1. Pb2YInTe5 in No. 4: PET-OMAD-S (machine-learned potential) formation enthalpy -0.6 eV atom⁻¹
2. CuAu-I ordered InGaAs2 in P-4m2: DFT (LDA) formation enthalpy -0.2 eV atom⁻¹
3. Na4LiF5 in I4/mmm: DFT (r2SCAN) formation enthalpy -3.0 eV atom⁻¹
4. AgCuAl in No. 160: SevenNet-l3i5 (machine-learned potential) formation enthalpy 0.0 eV atom⁻¹
5. Cs2SeBrF6 in Fm-3m: PET-MAD-S 1.6 (machine-learned potential) formation enthalpy -2.1 eV atom⁻¹
6. stannite copper manganese tin selenide: DFT (PBE) formation enthalpy -0.3 eV atom⁻¹
7. BaSrRu2O6 in No. 44: MACE-MPA-0 (machine-learned potential) formation enthalpy -1.9 eV atom⁻¹
8. Ba2RuNbO6 in No. 225: revPBE formation enthalpy -2.5 eV atom⁻¹
9. RuNi7Si4 in No. 164: DFT (PBE) formation enthalpy -0.5 eV atom⁻¹
10. B2AsPO8 in No. 82: DFT (PBEsol) formation enthalpy -2.0 eV atom⁻¹
11. HfReS3Se in No. 156: r2SCAN+rVV10 (remark: doubtful: it includes the strain energy of another functional's geometry) formation enthalpy -0.9 eV atom⁻¹
12. LiCuCoO2 in No. 62: PBE+U formation enthalpy -1.4 eV atom⁻¹
13. Ba4Bi2PN in No. 38: LDA+SOC (remark: doubtful: it includes the strain energy of another functional's geometry) formation enthalpy -0.7 eV atom⁻¹
14. GaInB2N4 in No. 10: MACE-MPA-0 (machine-learned potential) formation enthalpy -0.4 eV atom⁻¹
15. PbMgSSe in R3m: WC formation enthalpy -0.8 eV atom⁻¹
16. Ti2GaAl in Cmmm: DFT (PBEsol) formation enthalpy -0.5 eV atom⁻¹